Compound	Symmetry	System	Method	E_vac − E_CBM [eV]
AuAsTe	C2/m	(001) surface, 6.6 Å film	DFT-r2SCAN	4.38